According to DFT (PBEsol), ordered Cd0.75Zn0.25Te0.5Se0.5 (Pm) (P1 ordering, 58% unlike pairs) has a mean atomic volume of 29 A^3/atom.